Within RPBE//rev-vdW-DF2, the (111) surface of HfSi [Pnma] (outer planes as cut: Si/Si/Hf/Si at depths of 0.0/0.4/1.0/1.2 Å, axes: 6.9 × 3.8 × 5.2 Å) (remark: not checked against measurements) is found to have a surface energy γ (at mid-range chemical potentials) of 1.6 J/m^2.

Within r²SCAN+rVV10, an m-HfO₂ (111) slab in vacuum (P21/c, 5 cation layers) (with 5 H2O taken up on each face per 49 Å² cell) (remark: this method missed its lab check) is found to have a surface energy γ (mean of both faces, relative to the crystal and free H2O at 0 K) of -0.4 J/m^2 and a [E(slab + n H₂O) − E(bare slab) − n E(H₂O)]/n of -1.314 eV.

Within LDA on r²SCAN+rVV10 geometries, a free-standing (111) film of 5 cation layers cut from monoclinic (P21/c) ZrO2 (with 1 HCl taken up on each face per 49 Å² cell) (remark: not checked against measurements) is found to have a surface energy γ (mean of both faces, relative to the crystal and free HCl at 0 K) of 0.8 J/m^2, an excess energy over the bulk monoclinic (P21/c) polymorph and free HCl molecules at 0 K of 255.7 meV per cation and a [E(slab + n HCl) − E(bare slab) − n E(HCl)]/n of -2.128 eV.

Within HSE06 on r²SCAN+rVV10 geometries, a polar o-phase (Pca21) Hf₀.₅Zr₀.₅O₂ (001) film with 6 layers of metal ions and vacuum on both sides (polar axis c, Hf and Zr in alternate planes, with 3 H2O taken up on each face and 1 × (H⁺ taken off on the positive face and H⁺ added on the negative face) per 26 Å² cell) (remark: not checked against measurements) is found to have a surface energy γ (mean of both faces, relative to the crystal and free H2O at 0 K) of -0.4 J/m^2, an excess energy over the bulk monoclinic (P21/c) polymorph and free H₂O molecules at 0 K of -37.7 meV per cation and an E_rel of the parent crystal (reference: bulk monoclinic P21/c) of 67.1 meV per cation.

a free-standing (001) film of 6 cation layers cut from θ (C2/m) Al2O3 (indexed on a 11.8 × 2.9 × 5.6 Å cell, 2×1 cell, with 3 HF taken up on each face per 34 Å² cell) was studied in LDA on r²SCAN+rVV10 geometries (remark: not checked against measurements), where its surface energy γ (mean of both faces, relative to the crystal and free HF at 0 K) equals -1.2 J/m^2, its 0 K formation energy E_f relative to bulk corundum (R3̄c) and HF(g) equals -92.4 meV per cation, its energy of the crystal that it was cut from relative to the bulk α (corundum, R-3c) phase equals 127.8 meV per cation and its [E(slab + n HF) − E(bare slab) − n E(HF)]/n equals -2.758 eV.

Within r²SCAN+rVV10//rev-vdW-DF2, TaSi₂(101̄1) [P6₄22] (outer planes as cut: TaSi/Si/Si/Si at depths of 0.0/0.5/1.1/1.2 Å) (remark: not checked against measurements) is found to have a surface energy γ (at mid-range chemical potentials) of 2.6 J/m^2.

Within LDA on r²SCAN+rVV10 geometries, a freestanding anatase (I41/amd) TiO₂ (110) slab with 12 cation layers (with 1 H2O taken up on each face per 25 Å² cell) (remark: the same calculation in r2SCAN+rVV10 missed its lab check) is found to have a surface energy γ (mean of both faces, relative to the crystal and free H2O at 0 K) of 0.3 J/m^2 and a [E(slab + n H₂O) − E(bare slab) − n E(H₂O)]/n of -1.831 eV.

Ni₂Si(111) [Pnma] (outer planes as cut: Si/Ni2/Si/Si at depths of 0.0/0.2/0.4/0.6 Å, axes: 5.0 × 3.7 × 7.0 Å) was studied in optB88-vdW//rev-vdW-DF2 (remark: not checked against measurements), where its surface energy γ (at mid-range chemical potentials) equals 2.1 J/m^2.

CuAl₂(100) [I4/mcm] (outer planes as cut: Al2/Al2/Cu2/Al2 at depths of 0.0/1.1/2.1/3.0 Å, axes: 6.0 × 6.0 × 4.9 Å) was studied in RPBE//rev-vdW-DF2 (remark: not checked against measurements), where its surface energy γ (at mid-range chemical potentials) equals 1.1 J/m^2.

a freestanding (112̄0)-oriented α-Ga₂O₃ (corundum structure, R3̄c) film 6 cation layers thick (indexed on a 5.0 × 5.0 × 13.4 Å cell, with 4 H2O taken up on each face per 39 Å² cell) was studied in r²SCAN+rVV10 (remark: this method missed its lab check), where its surface energy γ (mean of both faces, relative to the crystal and free H2O at 0 K) equals -0.5 J/m^2 and its [E(slab + n H₂O) − E(bare slab) − n E(H₂O)]/n equals -1.457 eV.

a free-standing (10-10) film of 6 cation layers cut from wurtzite (P63mc) GaN (2×1 cell, with 1 H2O taken up on each face per 33 Å² cell) was studied in r²SCAN on r²SCAN+rVV10 geometries (remark: the same calculation in r2SCAN+rVV10 missed its lab check), where its surface energy γ (mean of both faces, relative to the crystal and free H2O at 0 K) equals 0.6 J/m^2 and its [E(slab + n H₂O) − E(bare slab) − n E(H₂O)]/n equals -2.591 eV.

Ni₂Al₃(101̄1) [P3̄m1] (outer planes as cut: Al/Al2/Ni/Ni at depths of 0.0/0.1/1.4/1.5 Å, axes: 4.0 × 4.0 × 4.9 Å) was studied in RPBE//rev-vdW-DF2 (remark: not checked against measurements), where its surface energy γ (at mid-range chemical potentials) equals 1.4 J/m^2.

Rh(111) [Fm3̄m] (unreconstructed) was studied in LDA on rescaled PBEsol geometries (remark: not checked against measurements), where its surface energy γ equals 2.6 J/m^2.

The (103) surface of Al3Ti [I4/mmm] (outer planes as cut: Al/Al/Al/Ti at depths of 0.0/0.6/1.1/1.7 Å, axes: 3.8 × 3.8 × 8.6 Å) was studied in optB88-vdW//rev-vdW-DF2 (remark: not checked against measurements), where its surface energy γ (at mid-range chemical potentials) equals 1.5 J/m^2.

Ru(41̄3̄0) [P6₃/mmc] (unreconstructed, terrace ending in a close pair of planes, vicinal to (10-10), second lowest-energy edge termination in PBEsol, whose least coordinated atom is Ru with 5 neighbours) was studied in RPBE on rescaled PBEsol geometries (remark: not checked against measurements), where its surface energy γ equals 3.0 J/m^2.

Within LDA on r²SCAN+rVV10 geometries, an unsupported ultrathin film of rutile-phase SnO₂ (P42/mnm) consisting of 6 cation planes parallel to (100) (2×1 cell, with 2 HF taken up on each face per 30 Å² cell) (remark: not checked against measurements) is found to have a surface energy γ (mean of both faces, relative to the crystal and free HF at 0 K) of -0.7 J/m^2, an E − E(bulk P42/mnm rutile + free HF) at 0 K of -226.4 meV per cation and a [E(slab + n HF) − E(bare slab) − n E(HF)]/n of -2.137 eV.

ZrAl₃(103) [I4/mmm] (outer planes as cut: Zr/Al/Al/Al at depths of 0.0/0.4/0.8/1.2 Å, axes: 4.0 × 4.0 × 17.3 Å) was studied in rev-vdW-DF2 (remark: not checked against measurements), where its surface energy γ (at mid-range chemical potentials) equals 2.0 J/m^2, its surface energy γ (Al-poor limit) equals 1.9 J/m^2 and its surface energy γ (Al-rich limit) equals 2.0 J/m^2.

Within optB88-vdW//rev-vdW-DF2, NiSi₂(110) [Fm3̄m] (remark: not checked against measurements; in this method the crystal is unstable against its neighbouring phases) is found to have a surface energy γ of 1.1 J/m^2.

The (2 1̄ 1) face of RuAl [Pm3̄m] (unreconstructed, vicinal to Al-ended (100), second lowest-energy edge termination in PBEsol at midway chemical potentials, whose least coordinated atom is Al with 4 neighbours, with 1 more Al atom per period than the crystal and its terraces would have) was studied in r²SCAN+rVV10 on rescaled PBEsol geometries (remark: not checked against measurements), where its surface energy γ (chemical potentials midway between the pure elements' limits) equals 2.8 J/m^2.

CoSi₂(375) (fluorite structure, unreconstructed, terrace ending in a whole Si-Co-Si layer, vicinal to (111), second lowest-energy edge termination in PBEsol at midway chemical potentials, whose least coordinated atom is Si with 5 neighbours, stoichiometric) was studied in DFT-PBEsol (remark: not checked against measurements), where its surface energy γ equals 2.1 J/m^2.

a free-standing (100) film of 8 cation layers cut from rock salt (Fm-3m) MgO (2×2 cell, with 4 H2O taken up on each face per 35 Å² cell) was studied in r²SCAN on r²SCAN+rVV10 geometries (remark: the same calculation in r2SCAN+rVV10 missed its lab check), where its surface energy γ (mean of both faces, relative to the crystal and free H2O at 0 K) equals -0.5 J/m^2 and its [E(slab + n H₂O) − E(bare slab) − n E(H₂O)]/n equals -0.859 eV.

Within rev-vdW-DF2, Ti₅Si₃(101̄0) [P6₃/mcm] (outer planes as cut: Ti2/Si2/Si2/Ti2 at depths of 0.0/0.4/1.8/2.1 Å) (remark: not checked against measurements) is found to have a surface energy γ (at mid-range chemical potentials) of 3.1 J/m^2, a surface energy γ (Si-poor limit) of 3.2 J/m^2 and a surface energy γ (Si-rich limit) of 2.9 J/m^2.